[LC-ωPBE-D3(BJ)/SMD//B3LYP-D4 with no outer waters] aqueous conversion of [Co(C2H6O7P2)(H2O)4] (octahedral, quartet, ligand bound by 2 phosphoryl O, protonated at alcohol O and phosphoryl O ×2) to [Co(C2H6O7P2)(H2O)3] (octahedral, quartet, ligand bound by 1 alcohol OH and 2 phosphoryl O, protonated at coordinated alcohol O and phosphoryl O ×2), balanced by liquid water; ligand, in any protonation state: 1-hydroxyethane-1,1-diphosphonate (remark: not checked against measurements): standard Gibbs energy change at 25 °C = -1.2 kJ/mol
[r2SCAN-D4/SMD//B3LYP-D4 with no outer waters] conversion of singlet octahedral [SnCl5(H2O)]⁻ to singlet trigonal bipyramidal [SnCl5]⁻ in aqueous solution, balanced by liquid water (remark: not checked against measurements): standard Gibbs energy change at 25 °C = 20.2 kJ/mol
[ωB97M-V/SMD//B3LYP-D4 with no outer waters] aqueous conversion of [In(HCO3)(OH)(H2O)4]⁺ (octahedral, singlet, ligand bound by 1 O, protonated at O) to [In(HCO3)(OH)(H2O)5]⁺ (pentagonal bipyramidal, singlet, ligand bound by 1 O, protonated at O), balanced by liquid water; ligand, in any protonation state: carbonate (remark: not checked against measurements): standard Gibbs energy change at 25 °C = 17.3 kJ/mol
[ωB97M-V/SMD//B3LYP-D4 with 12 explicit outer waters and a learned potential's vibrations] the aqueous conversion of [Co(NO3)2(H2O)3] (octahedral, quartet, ligand bound by 3 O) to [Co(NO3)2(H2O)4] (octahedral, quartet, ligand bound by 2 O), balanced by liquid water; ligand, in any protonation state: nitrate (remark: not checked against measurements; unsure by about 10 kJ/mol): standard Gibbs energy change at 25 °C = 2.0 kJ/mol
[PBE0-D3(BJ)/SMD//B3LYP-D4 with no outer waters] aqueous conversion of [Cu(CH4N2S)(H2O)3]⁺ (distorted tetrahedral, singlet, ligand bound by 1 S) to [Cu(CH4N2S)(H2O)]⁺ (linear, singlet, ligand bound by 1 S), balanced by liquid water; ligand, in any protonation state: thiourea (remark: not checked against measurements): standard Gibbs energy change at 25 °C = -7.6 kJ/mol
[ωB97M-V/SMD//B3LYP-D4 with no outer waters] aqueous conversion of [Cd(HO2)(H2O)5]⁺ (octahedral, singlet, ligand bound by 1 O, protonated at O) to [Cd(HO2)(H2O)4]⁺ (trigonal bipyramidal, singlet, ligand bound by 1 O, protonated at O), balanced by liquid water; ligand, in any protonation state: peroxide (remark: not checked against measurements; a structure keeps a stray imaginary mode): standard Gibbs energy change at 25 °C = 6.3 kJ/mol
[LC-ωPBE-D3(BJ)/SMD//B3LYP-D4 with no outer waters] aqueous conversion of [Co(C2H3N3)(H2O)5]³⁺ (octahedral, singlet, ligand bound by 1 ring N, protonated at ring N) to [Co(C2H4N3)(OH)(H2O)4]³⁺ (octahedral, quintet, ligand bound by 1 ring N, protonated at ring N ×2), balanced by liquid water; ligand, in any protonation state: 1,2,4-triazole (remark: not checked against measurements): standard Gibbs energy change at 25 °C = 46.3 kJ/mol
[ωB97M-V/SMD//B3LYP-D4 with 12 explicit outer waters and a learned potential's vibrations] aqueous conversion of [Y(NH2OH)(H2O)7]³⁺ (square antiprismatic, singlet, ligand bound by 1 O on N, protonated at amine N) to [Y(NH2OH)(H2O)8]³⁺ (tricapped trigonal prismatic, singlet, ligand bound by 1 O on N, protonated at amine N), balanced by liquid water; ligand, in any protonation state: hydroxylamine (remark: not checked against measurements; unsure by about 10 kJ/mol): standard Gibbs energy change at 25 °C = 12.0 kJ/mol
[ωB97M-V/SMD//B3LYP-D4 with no outer waters] aqueous conversion of [VOF3(OH)(H2O)]⁻ (distorted octahedral, singlet) to [VOF3(OH)]⁻ (square pyramidal, singlet), balanced by liquid water (remark: not checked against measurements): standard Gibbs energy change at 25 °C = -7.3 kJ/mol
[ωB97M-V/SMD//B3LYP-D4 with 12 explicit outer waters and a learned potential's vibrations] aqueous conversion of [ZnCl2(H2O)2] (tetrahedral, singlet) to [ZnCl2(H2O)3] (trigonal bipyramidal, singlet), balanced by liquid water (remark: not checked against measurements; unsure by about 10 kJ/mol): standard Gibbs energy change at 25 °C = 18.0 kJ/mol
[PBE0-D3(BJ)/SMD//B3LYP-D4 with no outer waters] the aqueous conversion of [Hf(HO2)(OH)(H2O)5]²⁺ (distorted dodecahedral, singlet, ligand bound by 1 O and 1 OH, protonated at coordinated O) to [Hf(O2)(H2O)5]²⁺ (pentagonal bipyramidal, singlet, ligand bound by 2 O), balanced by liquid water; ligand, in any protonation state: peroxide (remark: not checked against measurements): standard Gibbs energy change at 25 °C = -1.1 kJ/mol
[LC-ωPBE-D3(BJ)/SMD//B3LYP-D4 with no outer waters] the aqueous conversion of [Ba(H3SiO4)(H2O)7]⁺ (dodecahedral, singlet, ligand bound by 1 OH, protonated at O ×2 and coordinated O) to [Ba(H3SiO4)(H2O)8]⁺ (capped square antiprismatic, singlet, ligand bound by 1 OH, protonated at O ×2 and coordinated O), balanced by liquid water; ligand, in any protonation state: silicate (remark: not checked against measurements): standard Gibbs energy change at 25 °C = 9.9 kJ/mol
[r2SCAN-D4/SMD//B3LYP-D4 with no outer waters] aqueous conversion of [Cu(NO3)2(H2O)4] (octahedral, doublet, ligand bound by 2 O) to [Cu(NO3)2(H2O)2] (square planar, doublet, ligand bound by 2 O), balanced by liquid water; ligand, in any protonation state: nitrate (remark: not checked against measurements): standard Gibbs energy change at 25 °C = -0.4 kJ/mol
[ωB97M-V/SMD//B3LYP-D4 with 12 explicit outer waters and a learned potential's vibrations] aqueous conversion of [TiO(C2H3O2)(OH)2(H2O)2]⁻ (octahedral, singlet, ligand bound by 1 carboxyl O) to [Ti(C2H3O2)(OH)4]⁻ (trigonal bipyramidal, singlet, ligand bound by 1 carboxyl O), balanced by liquid water; ligand, in any protonation state: acetate (remark: not checked against measurements; unsure by about 10 kJ/mol): standard Gibbs energy change at 25 °C = 12.0 kJ/mol
[r2SCAN-D4/SMD//B3LYP-D4 with no outer waters] the aqueous conversion of [Ni(C8H4O4)(H2O)5] (octahedral, triplet, ligand bound by 1 carboxyl O) to [Ni(C8H4O4)(H2O)4] (octahedral, triplet, ligand bound by 2 carboxyl O), balanced by liquid water; ligand, in any protonation state: phthalate (remark: not checked against measurements): standard Gibbs energy change at 25 °C = 8.1 kJ/mol
[r2SCAN-D4/SMD//B3LYP-D4 with no outer waters] aqueous conversion of [In(C2H4N4)(H2O)5]³⁺ (octahedral, singlet, ligand bound by 1 ring N, protonated at ring N) to [In(C2H4N4)(H2O)6]³⁺ (pentagonal bipyramidal, singlet, ligand bound by 1 ring N, protonated at ring N), balanced by liquid water; ligand, in any protonation state: 3-amino-1,2,4-triazole (remark: not checked against measurements): standard Gibbs energy change at 25 °C = 16.3 kJ/mol